Computed values

Calculations on MgZr2 [R-3m, no. 166] (r2SCAN structure) with DFT (PBEsol) yield a product ρλ of resistivity and mean free path (constant mean free path, along a) of 14.3 ×10⁻¹⁶ Ω m², a product ρλ of resistivity and mean free path (constant mean free path, along c) of 55.9 ×10⁻¹⁶ Ω m² and a product ρλ of resistivity and mean free path (constant mean free path, from the conductivity's mean over directions) of 19.0 ×10⁻¹⁶ Ω m². With harmonic transition-state theory on RPBE//rev-vdW-DF2, we obtain for loss of one Cl atom from adsorbed AlCl4 to the surface, forming AlCl3* and Cl*, on Al-terminated CuAl2(001) (θ phase) a log10 of the forward rate constant in s⁻¹ (200 °C) of 11.0, a log10 of the forward rate constant in s⁻¹ (300 °C) of 11.3, a log10 of the forward rate constant in s⁻¹ (400 °C) of 11.5 and a log10 of the backward rate constant in s⁻¹ (300 °C, per site at unit coverages) of 8.6.